DFT results

orthorhombic GaCo3Mn2 in Immm was studied in DFT (r2SCAN), where its volume equals 11.4 Å³/atom. Within DFT (r2SCAN), hexagonal Zr3InN2 in P-6m2 is found to have a bulk elastic modulus of 167 GPa. Within hybrid DFT (HSE06), K2Ag4S3 in C2/m is found to have a computed min. direct gap of 0.87 eV. triclinic IrSb7Te16F48 in P1 was studied in hybrid DFT (HSE06), where its computed electronic band gap equals 0.64 eV. Within r²SCAN+U, for its lowest face, orthorhombic V2SrO5 in Pmmn is found to have a surface formation energy per unit area of 0.85 J/m² and an ionisation energy (IE) for this crystal face of 4.36 eV. Within hybrid DFT (HSE06), alpha-CrCdO4 is found to have a computed electronic band gap of 3.53 eV. Within DFT (r2SCAN), the (310) face of cubic Zr3ScN in Pm-3m is found to have a surface energy γ of 1.88 J/m². Sc2CSe in P63/mmc was studied in hybrid DFT (HSE06), where its computed electronic band gap equals 0.00 eV.